Simulation summary

| Formula | System | Functional | Remark | Result |
|---|---|---|---|---|
| hydroxylated (-111) face of monoclinic-phase HfO2 bearing 2.3 terminal and 2.3 bridging OH groups per square nanometer | surface O atom (bonded to H and Hf, and to Al of the adsorbate; 0.4 Å above the adsorbate-free surface's top heavy atom) beside intact adsorbed AlHMe2, at a coverage of 0.76/nm² | PBEsol ΔSCF on r2SCAN+rVV10 geometries | its lab check passed, but had no case like this; a bond of the surface opens | O 1s binding energy (referenced to the vacuum level of the adsorbate-free surface, calibrated to one measured line) 537.14 eV; O 1s CLS relative to the substrate component 1.79 eV |
| hydroxylated anatase TiO2(001), with 4.7 terminal OH per nm² | surface O atom (bonded to 2 Ti, and to Si of the adsorbate; 0.9 Å below the adsorbate-free surface's top heavy atom) beside intact adsorbed Si(nPr)(OMe)3, coverage 0.78 per nm² | PBEsol ΔSCF on r2SCAN+rVV10 geometries | its lab check passed, but had no case like this; the real surface's full reconstruction is left out | O 1s binding energy (referenced to the vacuum level of the adsorbate-free surface, calibrated to one measured line) 536.43 eV; O 1s CLS relative to the substrate component 0.75 eV |
| clean a-Al2O3 slab | O atom (in CH3O; bonded to C, and to Al of the surface; accepting an H bond from O) of reacted MeOH (split into CH3O (on Al) and H (on O)), at a coverage of 0.90/nm² | HSE06 ΔSCF on r2SCAN+rVV10 geometries | one small patch, and a learned potential made the glass; other products may be lower | O 1s binding energy (referenced to the vacuum level of the adsorbate-free surface, calibrated to one measured line) 537.24 eV; O 1s CLS relative to the substrate component 0.41 eV |
| hydroxylated α-cristobalite SiO2(101) (single silanols, 4.9 OH/nm²) | O atom (in C3H9O4Si; bonded to C and Si; accepting an H bond from O) of the adsorbed product of the step O-SiMe2(OMe)* + O3 → O-SiMe(OMe)(OOOMe)* (earlier: SiMe2(OMe)2 binds at O-H and loses OMe as MeOH), at a coverage of 0.61/nm² | r2SCAN ΔSCF on r2SCAN+rVV10 geometries | its lab check passed, but had no case like this; the product may have lower forms | O 1s binding energy (referenced to the vacuum level of the adsorbate-free surface, calibrated to one measured line) 538.54 eV; O 1s CLS relative to the substrate component 0.57 eV; initial-state contribution to the substrate-referenced oxygen 1s binding-energy shift 0.43 eV; final-state contribution to the O 1s core-level shift relative to the substrate peak 0.14 eV |
| hydroxylated wurtzite ZnO(0001), with 5.6 bridging OH per nm² | surface O atom (bonded to Zn, and to Si of the adsorbate; accepting an H bond from O; 0.6 Å above the adsorbate-free surface's top heavy atom) beside reacted trisilylamine (split into H8NSi3 (on O and Zn) and H (on Zn)), coverage 0.92 per nm² | PBEsol ΔSCF on r2SCAN+rVV10 geometries | its lab check passed, but had no case like this; the slab has an unscreened polarization field; the slab's own field lowers the top's lines by roughly 0.2 eV against the substrate's; other products may be lower | O 1s binding energy (referenced to the vacuum level of the adsorbate-free surface, calibrated to one measured line) 533.97 eV; O 1s CLS relative to the substrate component 0.45 eV |
| hydroxylated m-ZrO2(-111) slab with 4.5 bridge-bonded OH per nm² of surface | surface O atom (bonded to H and Zr, and to Hf of the adsorbate; 0.5 Å above the adsorbate-free surface's top heavy atom) beside intact adsorbed HfF4, at a coverage of 0.75/nm² | r2SCAN ΔSCF on r2SCAN+rVV10 geometries | its lab check passed, but had no case like this; a bond of the surface opens | O 1s binding energy (referenced to the vacuum level of the adsorbate-free surface, calibrated to one measured line) 536.81 eV; O 1s CLS relative to the substrate component 2.15 eV; initial-state contribution to the substrate-referenced oxygen 1s binding-energy shift 0.85 eV; final-state contribution to the O 1s core-level shift relative to the substrate peak 1.30 eV |